| formula | symmetry | system | theory | remark | DOS within ~0.4 eV of E$_{F}$ [states/eV per atom] |
|---|---|---|---|---|---|
| tetragonal Li$_{5}$ScN$_{2}$Te | P4/mmm | neutral vacant lithium site (10-fold site), 36-atom supercell | DFT-LDA | doubtful | 0.173 |
| orthorhombic TaNbAsP | Imm2 | neutral vacant tantalum site, 36-atom supercell | GGA-PBEsol | - | 0.405 |
| B27 titanium monosilicide | - | - | optB86b-vdW | - | 0.419 |
| InGaAlBSb4 | Cm | - | GGA-PBE | - | 0.117 |